At the DFT (r2SCAN) level, Ba4Pt3Ge (Pmm2) shows an interband ε2 (3 eV) of 12 and an interband ε2 (5 eV) of 5.5. At the DFT (r2SCAN) level, TiNb4Rh5 (P4/mmm) shows an interband ε2 (0.5 eV) of 80, an interband ε2 (0.75 eV) of 40, an interband ε2 (1 eV) of 29, an interband ε2 (1.25 eV) of 26, an interband ε2 (1.5 eV) of 27 and an interband ε2 (2 eV) of 34. According to DFT (r2SCAN), VCr (Imma) has an interband ε2 (3 eV) of 32 and an interband ε2 (5 eV) of 8.9. At the DFT (r2SCAN) level, Zr2CrRh (P4/mmm) shows an interband ε2 (0.5 eV) of 84, an interband ε2 (0.75 eV) of 68, an interband ε2 (1 eV) of 54, an interband ε2 (1.25 eV) of 39, an interband ε2 (1.5 eV) of 35 and an interband ε2 (2 eV) of 23. At the DFT (r2SCAN) level, Y2Ru3RhSi4 (P-4m2) shows an interband ε2 (3 eV) of 8.8 and an interband ε2 (5 eV) of 8.4. At the DFT (r2SCAN) level, HfZr5 (P6/mmm) shows an interband ε2 (3 eV) of 19 and an interband ε2 (5 eV) of 7.9. According to DFT (r2SCAN), ordered SnAs0.5P0.5 (Amm2) has an interband ε2 (3 eV) of 22 and an interband ε2 (5 eV) of 9.0. At the DFT (r2SCAN) level, CuZn (C2/m) shows an interband ε2 (0.5 eV) of 39, an interband ε2 (0.75 eV) of 13, an interband ε2 (1 eV) of 5.5, an interband ε2 (1.25 eV) of 4.3, an interband ε2 (1.5 eV) of 5.8 and an interband ε2 (2 eV) of 5.5. According to DFT (r2SCAN), Ac2Au3Al4Sn (P-4m2) has an interband ε2 (0.5 eV) of 64, an interband ε2 (0.75 eV) of 34, an interband ε2 (1 eV) of 26, an interband ε2 (1.25 eV) of 18, an interband ε2 (1.5 eV) of 17 and an interband ε2 (2 eV) of 18. According to r2SCAN+rVV10, La4PTe3 (Cmmm) has an interband ε2 (0.5 eV) of 44, an interband ε2 (0.75 eV) of 25, an interband ε2 (1 eV) of 12, an interband ε2 (1.25 eV) of 5.2, an interband ε2 (1.5 eV) of 2.9 and an interband ε2 (2 eV) of 2.1. According to DFT (r2SCAN), ordered Zr0.5Ti0.5Cu (Fm-3m) has an interband ε2 (3 eV) of 10 and an interband ε2 (5 eV) of 8.8. At the DFT (r2SCAN) level, Ca2Pd4Sn3Sb (P-4m2) shows an interband ε2 (0.5 eV) of 53, an interband ε2 (0.75 eV) of 49, an interband ε2 (1 eV) of 48, an interband ε2 (1.25 eV) of 25, an interband ε2 (1.5 eV) of 16 and an interband ε2 (2 eV) of 9.0. According to DFT (r2SCAN), Ca4AgIn3 (P4/mmm) has an interband ε2 (3 eV) of 7.3 and an interband ε2 (5 eV) of 3.9. According to DFT (r2SCAN), Sr2PtGe3 (Pmm2) has an interband ε2 (3 eV) of 11 and an interband ε2 (5 eV) of 5.5. According to DFT (r2SCAN), Ti2NbTe (P4/mmm) has an interband ε2 (3 eV) of 17 and an interband ε2 (5 eV) of 8.9. At the r2SCAN+rVV10 level, La2RuSe (P4mm) shows an interband ε2 (0.5 eV) of 26, an interband ε2 (0.75 eV) of 23, an interband ε2 (1 eV) of 22, an interband ε2 (1.25 eV) of 23, an interband ε2 (1.5 eV) of 20 and an interband ε2 (2 eV) of 11. At the DFT (r2SCAN) level, Ti4AlSn (C2/m) shows an interband ε2 (3 eV) of 17 and an interband ε2 (5 eV) of 8.4. According to DFT (r2SCAN), Mg2IrIn (P63/mmc) has an interband ε2 (3 eV) of 7.9 and an interband ε2 (5 eV) of 6.5. At the DFT (r2SCAN) level, Th2CH2 (P-3m1) shows an interband ε2 (0.5 eV) of 18, an interband ε2 (0.75 eV) of 23, an interband ε2 (1 eV) of 21, an interband ε2 (1.25 eV) of 17, an interband ε2 (1.5 eV) of 15 and an interband ε2 (2 eV) of 9.2. According to DFT (r2SCAN), SrNiGe (Pnma) has an interband ε2 (3 eV) of 6.8 and an interband ε2 (5 eV) of 5.1. According to DFT (r2SCAN), Ca3Pd2Al9 (Immm) has an interband ε2 (3 eV) of 14 and an interband ε2 (5 eV) of 5.5. According to DFT (r2SCAN), Hf4NiPd (P4/mcc) has an interband ε2 (0.5 eV) of 121, an interband ε2 (0.75 eV) of 92, an interband ε2 (1 eV) of 60, an interband ε2 (1.25 eV) of 43, an interband ε2 (1.5 eV) of 32 and an interband ε2 (2 eV) of 19. According to DFT (r2SCAN), Rh3Ir2Pt3 (Immm) has an interband ε2 (0.5 eV) of 216, an interband ε2 (0.75 eV) of 89, an interband ε2 (1 eV) of 59, an interband ε2 (1.25 eV) of 47, an interband ε2 (1.5 eV) of 39 and an interband ε2 (2 eV) of 28. At the DFT (r2SCAN) level, Ti3N (R-3c) shows an interband ε2 (3 eV) of 13 and an interband ε2 (5 eV) of 8.1. According to DFT (r2SCAN), LaAu4 (I4/mmm) has an interband ε2 (0.5 eV) of 50, an interband ε2 (0.75 eV) of 35, an interband ε2 (1 eV) of 22, an interband ε2 (1.25 eV) of 21, an interband ε2 (1.5 eV) of 24 and an interband ε2 (2 eV) of 14. At the DFT (r2SCAN) level, Sc2VNi9 (P4/mmm) shows an interband ε2 (0.5 eV) of 13, an interband ε2 (0.75 eV) of 36, an interband ε2 (1 eV) of 42, an interband ε2 (1.25 eV) of 49, an interband ε2 (1.5 eV) of 54 and an interband ε2 (2 eV) of 38. At the DFT (r2SCAN) level, AgPt2Te3 (P-3m1) shows an interband ε2 (0.5 eV) of 22, an interband ε2 (0.75 eV) of 24, an interband ε2 (1 eV) of 24, an interband ε2 (1.25 eV) of 20, an interband ε2 (1.5 eV) of 20 and an interband ε2 (2 eV) of 27. According to DFT (r2SCAN), Sr2NiGe3 (Fmmm) has an interband ε2 (3 eV) of 11 and an interband ε2 (5 eV) of 6.7. According to DFT (r2SCAN), Ba2Pt6SnAs (C2/m) has an interband ε2 (0.5 eV) of 42, an interband ε2 (0.75 eV) of 31, an interband ε2 (1 eV) of 28, an interband ε2 (1.25 eV) of 23, an interband ε2 (1.5 eV) of 22 and an interband ε2 (2 eV) of 20. At the DFT (r2SCAN) level, ScZrPd4Ga2 (P-6m2) shows an interband ε2 (3 eV) of 14 and an interband ε2 (5 eV) of 7.8. According to DFT (r2SCAN), Ba2Au4InGa3 (P-4m2) has an interband ε2 (0.5 eV) of 79, an interband ε2 (0.75 eV) of 31, an interband ε2 (1 eV) of 26, an interband ε2 (1.25 eV) of 27, an interband ε2 (1.5 eV) of 30 and an interband ε2 (2 eV) of 20. According to DFT (r2SCAN), ordered Pt3In0.5Ga0.5 (P4/mmm) has an interband ε2 (0.5 eV) of 29, an interband ε2 (0.75 eV) of 25, an interband ε2 (1 eV) of 27, an interband ε2 (1.25 eV) of 25, an interband ε2 (1.5 eV) of 27 and an interband ε2 (2 eV) of 40.